Calculations on a bilayer of GaSe-type GaInSe2 (Se-In-Ga-Se from the bottom) on GaSe-type GaInSe2 (Se-Ga-In-Se from the bottom) in AbbA BaaB stacking (sites lettered from the bottom, anions in capitals) with optB86b-vdW (remark: not checked against measurements) yield an interlayer shear mode (SM) frequency for rigid layers of 12.0 1/cm and a rigid-layer breathing mode frequency of 24.7 1/cm.